Calculated properties

Formula	Symmetry	Case	Method	Remark	Result
wurtzite aluminium nitride	-	cobalt replacing aluminum, charge -2, spin 1, about C1 symmetry, nucleus: N with 3 Al at 1.81 Å and 1 Co at 2.14 Å, 2.14 Å from the atom with the most spin	PBEsol on HSE06 geometries	-	¹⁴N isotropic hyperfine coupling constant 2.88 MHz; dipolar hyperfine coupling T of ¹⁴N (A∥ = A_iso + 2T) 0.97 MHz; e²Qq/h (¹⁴N) 0.69 MHz; net unpaired spin inside the atomic Voronoi polyhedron 0.024 electrons
monoclinic ZrO2	P21/c	F on O's site next to Mg on Zr's site, charge 0, spin 1/2, on the O site with 3 Zr at a mean 2.09 Å, about C1 symmetry, nucleus: O with 3 Zr at 2.05 to 2.21 Å, 2.66 Å from the atom with the most spin	r2SCAN on HSE06 geometries	this charge is never the stable one	¹⁷O quadrupole coupling constant -1.58 MHz; net unpaired spin inside the atomic Voronoi polyhedron 0.078 electrons
orthorhombic titanium monosilicide (TiSi)	Pnma, no. 62	rhenium replacing titanium	r2SCAN	-	partial charge on rhenium from Bader analysis -0.48 e; local magnetic moment on Re 0 μB; V_rel -4.3 Å3; d_min(Re-Si) 2.51 Å; d_min(Re-Ti) 3.20 Å
elemental silicon-I	-	tin–zinc complex (Sn(Si)–Zn(Si)), net spin moment: 0 μB for charge 0, 1 μB for charge -1	HISS	such values missed their lab check	PL FWHM (0 K, electron capture, initial charge 0) 0.13 eV; photoluminescence linewidth at 0 K for recombination of a valence-band hole with the defect in charge state -1 0.12 eV
orthorhombic hafnium dioxide (HfO2)	Pca21, no. 29	aluminum–silicon complex (Al(Hf)–Si(Hf)), charge 0, spin 1/2, about C1 symmetry, nucleus: Hf with 7 O at 2.04 to 2.25 Å, 2.25 Å from the atom with the most spin	HSE06	a lower, rearranged state exists; the electron may be partly the host's own; the isotropic part lacks core polarization	¹⁷⁷Hf HFC principal value Aii (lowest in magnitude) -12.9 MHz; principal component of A(¹⁷⁷Hf) with the second-largest magnitude -13.3 MHz; hafnium-177 hyperfine interaction tensor eigenvalue farthest from zero -14.7 MHz
near-interfacial As-centered dangling bond (back-bond atoms: 2 Ga) in Al2O3-covered, As-terminated GaAs(001)	-	0.7 Å into the GaAs from interface 1, the upper As-terminated (001) face of GaAs against Al2O3, total charge 0, reaction: among the atoms of As-H + HF, a step that breaks As-H and F-H and forms As-As and H-H	HISS	one path at one site in one model; the start was held apart, and is no minimum; not checked against measurements	initial-state energy relative to the isolated neutral passivated site and gas-phase HF -0.12 eV
hydroxylated α-Al2O3(0001) surface bearing 15.3 bridging OH per nm²	-	reaction O-H* + Ge(OEt)4 → O-Ge(OEt)3* + EtOH (first ligand exchange), 1.37 nm² supercell	rev-vdW-DF2//r2SCAN+rVV10	r2SCAN+rVV10 missed its lab check on barriers	transition-state energy above the adsorbed reactants 0.28 eV; saddle-point energy relative to the reactant asymptote -0.89 eV; reverse energy barrier from the product state before desorption 0.58 eV; overall energy barrier including desorption (largest rise from any state to a subsequent one) 0.80 eV
C-site vacancy in the interface region of SiO2 on a 4H-SiC(11-20) substrate	-	6.9 Å past interface 1 into 4H-SiC, position bonded to 4 silicon atoms	HSE06	one site in one model; a metastable level; this method missed its lab check	E_opt(0 → -1) above EV of 4H-SiC 3.34 eV; E_relax after vertical transition (0 → -1) 0.53 eV; E_opt(-1 → 0) above EV of 4H-SiC 2.14 eV; E_relax after vertical transition (-1 → 0) 0.68 eV; configuration coordinate displacement ΔQ for the 0/-1 transition 3.0 amu^½ Å
orthorhombic titanium disilicide (TiSi2)	Fddd, no. 70	chromium replacing titanium, Δμi ≤ 0 and vacancy E_f ≥ 0 as the only bounds on the rich limits, no limits from other compounds	optB86b-vdW on r2SCAN geometries	not checked against measurements	heat of solution of bulk chromium at the Ti-rich limit 1.00 eV; heat of solution of bulk chromium at the Si-rich limit -0.66 eV
gaseous Mn(CO)(OH2)	-	name: aqua(carbonyl)manganese	ωB97M-V//ωB97X-D3(BJ)	not checked against measurements; spin-contaminated	adiabatic ionisation potential (AIP) 5.51 eV
O-deficient site (V_O) with added H close to the a-ZrO2/a-SiO2 interface	-	distance from interface 1 into the amorphous ZrO2: 1.2 Å	TASK	one site in one model; a metastable level in HSE06; the passivant doesn't stay bonded at the defect; includes a wider rearrangement of the stack; an unsure charge correction; its depth differs with its charge; the same calculation in HSE06 missed its lab check	Fermi level above the amorphous ZrO2 VBM at which charge states +3 and +2 have equal formation energy 4.30 eV
cubic copper (Cu)	Fm-3m, no. 225	Ir_Cu-H_i pair, supercell of 108 sites, pair distance 1.74 Å, 4 shared host neighbours, H with 5 neighbouring Cu	r2SCAN	-	d_min(H-Cu) 1.88 Å
reaction Ru(Me-amd)2(CO)2* + O* → Ru(Me-amd)2(CO)* + CO2* on Ru(0001) precovered with 7.5 O per nm²	-	1.59 nm² cell, Me-amd: N,N'-dimethylacetamidinate	RPBE//rev-vdW-DF2	the barrier may be far too high, as the path may not begin at the reactant's lowest pose; the barrier may be too low, as DFT didn't follow the whole path; DFT didn't follow the whole path	reaction barrier referenced to the separately adsorbed reactants 1.77 eV
bare rutile TiO2(110)	-	ordered monolayer of the carboxylic acid C13H10O2 (R-COOH → RCOO* + H*, R = biphenyl-4-yl, H* on a surface anion), 2-molecule cell, 3.49 molecules/nm²	rev-vdW-DF2	not checked against measurements; sensitive to the slab's thickness	ΔE_rxn per molecule (vs uncoated surface + gas, negative if favourable) -2.13 eV; ΔE_rxn per unit area (vs uncoated surface + gas, negative if exothermic) -7.4 eV/nm²
H-Ge(100)(2×1) with one Ge-H bond on each dimer atom	-	recoil ejection of H from the surface, kick 50° from the outward normal at a random open azimuth to the outermost H, which has 1 H-Ge bond to the surface, 1.28 nm² cell at 0 K, single trajectory after a 3.892 eV recoil	r2SCAN molecular dynamics	-	upward displacement of the H atom at 3.66 fs 0.53 Å; upward displacement of the H atom at 10.35 fs 1.02 Å; upward displacement of the H atom at 21.11 fs 1.52 Å; upward displacement of the H atom at 33.11 fs 2.01 Å; upward displacement of the H atom at 45.91 fs 2.50 Å
the gas-phase protolysis TiF4 + CH3SH → Ti(CH3S)F3 + HF	-	-	transition-state theory with Eckart tunneling on ωB97M-V//ωB97X-D3(BJ)	this method missed its lab check on rates	decadic logarithm of the fraction of reactive collisions in the infinite-pressure limit at 100 °C -15.4; decadic logarithm of the fraction of reactive collisions in the infinite-pressure limit at 200 °C -13.1; decadic logarithm of the fraction of reactive collisions in the infinite-pressure limit at 300 °C -11.6; decadic logarithm of the fraction of reactive collisions in the infinite-pressure limit at 400 °C -10.5